r2SCAN+SOC gives Ru3 Zn1 in P4/mmm (on the lattice of Co3Zn) a density of states within about 0.2 eV of the Fermi energy of 0.830 states/eV per atom.
GGA-PBEsol predicts that Al1 La1 Zn1 in Imm2 (+2% biaxial strain in the (001) plane, other dimensions held) has a lowest ω_opt(Γ) (< 0 if imaginary) of 68.94 cm⁻¹.
HSE12s gives Mo4 Ta1 Ti3 in Pmmm a density of states within about 0.2 eV of the Fermi energy of 1.281 states/eV per atom.
r²SCAN gives Ca1 Mg7 S1 Se1 Te6 in Pm a directional harmonic mean hole mass ⟨1/mh*⟩⁻¹ of 1.313 m0 and a maximum zone-centre vibrational frequency of the computational cell of 317.5 cm⁻¹.
GGA-PBEsol predicts that Ba1 Ca4 Cd1 in P4/mmm has a C33 of 24.19 GPa, a C44 of 14.16 GPa, a Poisson's ratio (Voigt–Reuss–Hill average) of 0.267, a longitudinal wave velocity of the polycrystalline aggregate of 3.320 km/s, a polycrystalline transverse sound velocity of 1.872 km/s and a Debye temperature derived from elastic moduli of 183.5 K.
GGA-PBEsol gives Mo3 Pt2 Rh1 in P4/mmm (on the lattice of Ta3RhPt2) (remark: doubtful) a Drude ħω_p (c-axis component) of 4.056 eV.
GGA-PBEsol gives Mg1 Te3 Zn2 in Cmc21 a low-frequency dielectric constant of 10.0.
PET-MAD-S 1.6+D3(BJ) (machine-learned potential) gives Si1 Sn1 in P63mc a mean atomic volume of 27.0 Å³/atom.
PET-OMAD-S (machine-learned potential) gives Ca2GaSi3 in Pmm2 a lowest ω_opt(Γ) (< 0 if imaginary) of 39.17 cm⁻¹.
MACE-MPA-0 (machine-learned potential) predicts that Au1 Ir2 Sc4 in R-3m has an E_f of -0.84 eV per atom.
PET-MAD-S 1.6 (machine-learned potential) predicts that S1 Sn2 Te1 in Cm has a mean atomic volume of 29.4 Å³/atom.
PET-OMAD-S (machine-learned potential) gives In2 P1 Te1 in P4/mmm a mean atomic volume of 24.8 Å³/atom.